When NaMnSi2O6 pyroxene is calculated with r²SCAN+U, the shear modulus is 70 GPa and the Young's modulus is 177 GPa.
We ran G0W0@r²SCAN on B3 MgO and found that its theoretical least direct gap by G0W0 with spin-orbit coupling is 6.62 eV and its theoretical excess of the least direct gap over the band gap by G0W0 with spin-orbit coupling is 0.00 eV.
When S2 Se2 Y3 in C2/m, no. 12 is calculated with r²SCAN, the density is 4.53 g/cm³, the energy above competing phases is 2 meV/atom and the states at Fermi level is 0.25 per eV per atom.
We ran HSE06 on Cs1 Tb1 Te4 in P4/nbm, no. 125 and found that its volume is 37.5 Å³/atom.
We ran AMSET without the carriers' screening of phonons (r²SCAN's bands fitted to HSE06's, with spin-orbit coupling) on TlYP2Se6 in P21 and found that its share of polar phonons in the pure crystal's scattering of holes at 600 K is 94 %, its ratio of the best axis's peak power factor with holes at 600 K by AMSET to the worst axis's at that doping is 3.7, its peak power factor with holes at 600 K by AMSET along the best axis is 4.6 μW/(cm K²), its conductivity with 10¹⁹ holes per cm³ at 600 K by AMSET is 7 S/cm and its mobility with 10¹⁹ holes per cm³ at 600 K by AMSET is 5 cm²/(V s).
When Co1 Ga5 Sc3 in Amm2, no. 38 is calculated with r²SCAN+DMFT at 600 K with a fixed double counting, paramagnetic, with an assumed rate for phonons (remark: with mostly assumed scattering), the resistivity at 600 K by DMFT is 117 μΩ cm and the Seebeck coefficient at 600 K by DMFT is 7.3 μV/K.
When Ca1 F4 Sn1 in P4/mmm, no. 123 is calculated with AMSET without the carriers' screening of phonons (r²SCAN's bands fitted to HSE06's, with spin-orbit coupling), the share of polar phonons in the pure crystal's scattering of electrons at 900 K is 98 %, the ratio of the best axis's peak power factor with electrons at 900 K by AMSET to the worst axis's at that doping is 1.6, the peak power factor with electrons at 900 K by AMSET along the best axis is 3.4 μW/(cm K²), the conductivity with 10¹⁹ electrons per cm³ at 900 K by AMSET is 3 S/cm and the mobility with 10¹⁹ electrons per cm³ at 900 K by AMSET is 2 cm²/(V s).
When Ba2 Cr1 O6 V1 in P63/mmc, no. 194 is calculated with r²SCAN+U, the largest atomic moment is 2.26 μB, the magnetisation is 0.00 T and the lead of parallel spins over the best other order is -60 meV per magnetic atom.
When BaCu2Ge in Pmmn is calculated with r²SCAN, the energy of formation is -0.30 eV/atom.
We ran LDA on LiBi in P4/mmm and found that its theoretical band gap is 0.00 eV. Experiment gives it a band gap of 0 eV (α, L1_0, a metal, no gap).
When In2 Se3 in Cc, no. 9 is calculated with phonons at Γ and the response to a field (r²SCAN+rVV10), the static permittivity, as AMSET was given it is 11.3 and the polar phonon's effective energy is 18 meV.
When Mg1 Te4 Zn3 in I-42m, no. 121 is calculated with AMSET without the carriers' screening of phonons (r²SCAN's bands fitted to HSE06's, with spin-orbit coupling), the mobility of holes at 600 K by AMSET is 27 cm²/(V s), the peak power factor with holes at 600 K by AMSET is 12.9 μW/(cm K²), the Seebeck coefficient with 10¹⁹ holes per cm³ at 600 K by AMSET is 380 μV/K, the peak figure of merit with holes at 600 K for an assumed lattice is 0.53, the mobility of holes at 600 K by AMSET along the second-best axis is 26 cm²/(V s) and the rate at which polar phonons scatter holes in the pure crystal at 600 K is 103.4 per ps.
When In1 La1 O1 in P4/nmm, no. 129 is calculated with HSE06, the net moment is 0.00 μB/atom.
When Ga2 O6 Sr3 in I4/mmm, no. 139 is calculated with r²SCAN, the lattice thermal conductivity along a at 300 K by the Boltzmann equation in r2SCAN is 6.23 W/(m K), the lattice thermal conductivity along b at 300 K by the Boltzmann equation in r2SCAN is 6.23 W/(m K), the lattice thermal conductivity along c at 300 K by the Boltzmann equation in r2SCAN is 4.52 W/(m K), the free path beyond which half of the heat is carried at 300 K by the Boltzmann equation in r2SCAN is 16.9 nm, the mean lattice thermal conductivity with one isotope of each element at 300 K by the Boltzmann equation in r2SCAN is 5.67 W/(m K) and the share of the heat-carrying phonons' scattering that is by four-phonon collisions at 300 K by the Boltzmann equation in r2SCAN is 7.0 %.
When Be1 Hg1 Te2 in I-42d, no. 122 is calculated with r²SCAN+rVV10, the shear modulus is 25 GPa and the Young's modulus is 64 GPa.
We ran r²SCAN on the Cu2 S2 Se1 Si1 (100) surface in Imm2, no. 44 and found that its ionization energy is 5.39 eV.
We ran strained cells' levels (r²SCAN, without spin-orbit coupling) on K1 Te2 Y1 in R-3m, no. 166 and found that its electrons' deformation potential is 2.9 eV.
We ran HSE06 on Zn2VN3 in Cmc21 and found that its complexity factor of the electrons in HSE06 is 1, its electron mass in HSE06, in the lightest direction is 0.61 mₑ, its electron mass in HSE06, in the heaviest direction is 1.00 mₑ, its least vertical distance from the electrons' band to the next, near its edge, in HSE06 is 0.57 eV, its assured complexity factor of the electrons in HSE06 is 1 and its assured density-of-states mass of the electrons in HSE06 is 0.81 mₑ.
We ran anisotropic Eliashberg theory in r²SCAN on D022 NbGa3 and found that its superconducting temperature by anisotropic Eliashberg theory in r2SCAN, with any correction for spin-orbit coupling is 0.0 K.
We ran optB86b-vdW on Sn2 Te3 in R-3m, no. 166 and found that its net moment is 0.00 μB/atom.
We ran r²SCAN on the Ga1 In1 Te3 (010) surface in Cc, no. 9 and found that its surface energy is 0.29 J/m2.
When Cd3BeS4 in I-42m is calculated with TASK, the theoretical excess of the least direct gap over the band gap in TASK is 0.00 eV.
We ran r²SCAN, on the structure from r²SCANh on Na2 O4 Os1 in P-62m, no. 189 and found that its electronic permittivity in r2SCAN is 4.59.
We ran r²SCAN+rVV10 on NaInGe2O6 pyroxene and found that its energy of formation is -1.96 eV/atom.